Computed values

| compound | symmetry | case | functional | isotropic ⁴⁷Ti hyperfine coupling a [MHz] | axial ⁴⁷Ti hyperfine coupling b (A∥ = a + 2b) [MHz] | quadrupole coupling eQVzz/h of ⁴⁷Ti [MHz] | net spin on the atom (in its Voronoi cell) [electrons] |
|---|---|---|---|---|---|---|---|
| rutile titanium dioxide | #136 | defect pair of an O vacancy and Ga substituting for Ti (V_O–Ga_Ti), charge +2, spin 1/2, about C1 symmetry, nucleus: Ti with 6 O at 1.90 to 2.01 Å, 4.44 Å from the atom with the most spin | DD-PBE0 on HSE06 geometries | -0.75 | -0.17 | -14.9 | 0.001 |